Calculated properties

HSE06-D3(BJ)//r2SCAN+rVV10 gives the reaction O-H* + WF6 → O-WF5* + HF (first ligand exchange) on dried amorphous SiO2, with strained, exposed Si and 1.4 free OH per nm² (1.45 nm² cell) (remark: r2SCAN+rVV10 missed its lab check on barriers; one patch of a glass that a learned potential made) a barrier height measured from the separated reactants of 0.33 eV and a reverse barrier from the adsorbed products of 1.16 eV.